Computed values

## clean (0001) surface of cobalt, surface Co atom (bonded to 9 Co, and to P of the adsorbate; 0.1 Å above the adsorbate-free surface's top heavy atom) beside reacted PH3 (split into PH2 (on Co) and H (on Co)), 1.19 nm⁻² coverage
r²SCAN ΔSCF on r²SCAN+rVV10 geometries results
remark: its lab check passed, but had no case like this; its calibration, in a metal, may not carry over; other products may be lower; about the mean of a spin-split line
Co 2p3/2 core-level binding energy relative to E_F (calibrated against one experimental peak): 778.38 eV

## bare CoSi2(111) slab whose topmost trilayer is Si–Co–Si, Co atom (bonded to 7 C, and to Si of the surface) of intact adsorbed CoCp(CO)2, 0.91 nm⁻² coverage
PBEsol ΔSCF on r²SCAN+rVV10 geometries results
remark: its lab check passed, but had no case like this; partly dissociated, with a bond stretched by over 18%; its calibration, in a metal, may not carry over; less sure for a transition metal in a compound
Co 2p3/2 core-level binding energy relative to E_F (calibrated against one experimental peak): 779.59 eV